DFT results

[PET-OMat-S (machine-learned potential)] As4In7PSb2 (space group R3m): atomic volume = 31.1 Å^3/atom